First-principles data

V_Ga near the SiO2/(1-100)-oriented GaN interface (6.3 Å into the GaN from interface 1, site bonded to 4 N) was studied in HSE06 (remark: one site in one model; this method missed its lab check), where its transition level above valence band of GaN (0/-1) equals 1.44 eV, its transition level below conduction band of GaN (0/-1) equals 1.77 eV, its transition level above valence band of amorphous SiO2 (0/-1) equals 2.34 eV, its transition level below conduction band of amorphous SiO2 (0/-1) equals 5.14 eV, its transition level above valence band of GaN (-1/-2) equals 1.85 eV and its transition level below conduction band of GaN (-1/-2) equals 1.36 eV.